DFT results

Compound	Space group	Theory	Remark	Formation energy [eV/atom]
scandium pyrosilicate	P2_1/m	DFT-r2SCAN	-	-3.38
GeSiCSn	Pmm2	PET-MAD-S 1.6 (machine-learned potential)	doubtful: it relaxed to a cell whose proportions differ from the given one's by over 8%	0.45